DFT results

GaIn7Te4Se4 [Pm], +2% uniaxial strain along [100], other dimensions held by MACE-MPA-0+D3(BJ) (machine-learned potential) -> strain energy 2.126 meV/atom, uniaxial tensile stress (negative in compression) 1.049 GPa
Al3Cu3Ni2 [C2/m], +3% biaxial strain in the (010) plane by DFT-LDA -> density of electronic states g(E) within roughly 0.2 eV on either side of the Fermi level 0.322 states/eV per atom, strain energy 11.89 meV/atom, average in-plane stress (tensile positive) 4.732 GPa
3R-WS2 [R3m], -3.6% biaxial strain in the (0001) plane, other dimensions held by PBE+D3(BJ) -> ⟨dNN⟩ 2.385 Å, shortest W nearest-neighbour distance 2.384 Å, longest W bond length in the first coordination shell 2.385 Å
Zr2SSe3 [P-3m1], P-3m1 order with 12% unlike pairs by PBE+D3(BJ) -> average volume per atom 23.7 Å³/atom
Al2GaInN4 [I-4], at 2.5 GPa by DFT (PBEsol) -> softest optical mode frequency at q = 0 (negative if unstable) 175.1 cm^-1, average electronic part of the relative permittivity 5.631
NbTaTiN3 [Imm2], +1.2% shear strain between [010] and [100] by DFT (PBEsol) -> ⟨dNN⟩ 2.133 Å, shortest Ti nearest-neighbour distance 2.085 Å, longest Ti bond length in the first coordination shell 2.164 Å
SnTaPb2O6 [P4/mmm] by DFT-LDA -> density of electronic states g(E) within roughly 0.2 eV on either side of the Fermi level 0.295 states/eV per atom
Zr2SrBaO6 [Amm2], +1.5% biaxial strain in the (100) plane by DFT (PBEsol) -> average volume per atom 14.7 Å³/atom